Computed values

r2SCAN predicts that CaReO3 in R-3c has a maximum local moment m_max of 1.20 μB and a magnetic polarization J of 0.00 T. r2SCAN predicts that CaCu5-type YCo5 has a maximum local moment m_max of 1.86 μB, a magnetic polarization J of 1.12 T, a magnitude of the spin polarization at the Fermi level of 79 % and an E(lowest non-FM order) − E(FM) of 72.1 meV per magnetic atom. Experimentally, it has an ordered moment of 1.72 μB (CaCu5 type, for Co, 3g site, neutron diffraction) and a saturation magnetisation of 1.11 T (298 K). r2SCAN+U predicts that CoAlBO4 in Imma has a maximum local moment m_max of 2.53 μB, a magnetic polarization J of 0.00 T and an E(lowest non-FM order) − E(FM) of -15 meV per magnetic atom. r2SCAN predicts that Y2Co3Ru3B4 in P2/m, no. 10 has a maximum local moment m_max of 1.17 μB, a magnetic polarization J of 0.08 T, a magnitude of the spin polarization at the Fermi level of 7 % and an E(lowest non-FM order) − E(FM) of -7 meV per magnetic atom.